Simulation summary

Crystal, Space group, Case, Theory, ΔEf [eV]
In₂GaAl₃P₆ (indium gallium aluminum phosphide), Cm, "neutral vacancy on the P sublattice (site 4 of 4), 36-atom cell, from the pure elements", PET-OMat-S (machine-learned potential), 2.41
B₁₂AsP, R3m, "neutral B on the P site, 56-atom cell, from the pure elements", r²SCAN, 4.56